Simulation summary

Calculations on a Zn atom (bonded to 5 O at 2.03 to 2.18 Å) in a-InGaZnO4 (cooling rate 3 K/ps) (quenched, defect-free, sample ID 8) with DFT (r2SCAN) (remark: such values missed their lab check; a learned potential made the glass) yield a quadrupole coupling C_Q of ⁶⁷Zn of 22.3 MHz and a field-gradient asymmetry η of 0.06.